{"compound": "TiN(001)/m-HfO2(010)/TiN(001) stack with 3.7 extra O atoms per nm²", "system": "interstitial O (2.0 Å into the monoclinic HfO2(010) from the electrode's outer plane; nearest its centre are O at 0.0 Å, Hf at 2.0 Å and Ti at 2.1 Å) in a stack", "method": "PBEsol on r²SCAN geometries", "remark": "atoms' shifts narrowly missed their lab check; one small model of the interface; includes a wider rearrangement of the stack", "initial-state Hf 4f binding-energy shift caused by the defect (one atom 2.0 Å from the defect's centre) [eV]": -0.43, "initial-state Ti 2p binding-energy shift caused by the defect (one atom 2.1 Å from the defect's centre) [eV]": 0.37, "initial-state Hf 4f binding-energy shift caused by the defect (one atom 2.2 Å from the defect's centre) [eV]": -0.49, "initial-state O 1s binding-energy shift caused by the defect (one atom 2.4 Å from the defect's centre) [eV]": -0.06, "initial-state N 1s binding-energy shift caused by the defect (one atom 2.5 Å from the defect's centre) [eV]": -0.06, "initial-state Ti 2p binding-energy shift caused by the defect (one atom 2.5 Å from the defect's centre) [eV]": 0.45}